Simulation summary

4H-SiC (P63mc) with Mn on 1.56% of the Si sites (7.6×10²⁰ cm⁻³), periodic array of neutral dopants, site beside 4 C (quasi-cubic), at the undoped r2SCAN lattice, site symmetry 3m, no spin-orbit coupling by r²SCAN (remark: not checked against measurements; another form is close in energy, and other methods may prefer it) => calculated change in the band gap on doping (between the host-like band edges) 0.023 eV
3C-SiC:B (F-43m, 1.56% of Si sites, [B] = 7.6×10²⁰ cm⁻³), neutral dopants in a periodic supercell, undoped r2SCAN lattice parameters, without SOC by TASK on r2SCAN geometries (remark: the same calculation in HSE06 missed its lab check) => calculated change in the band gap on doping (between the host-like band edges) -0.037 eV